Calculated properties

Task: estimate the r2SCAN+rVV10 result for Sc2MnTeO8 (space group No. 65) (spins ferromagnetic).
Answer: magnetic moment per atom 0.25 Bohr magnetons per atom

Q: What does PBEsol+SOC give for intermetallic CeCuCd (space group No. 189) (remark: doubtful)?
A: The magnetic moment per atom is 0.01 Bohr magnetons per atom.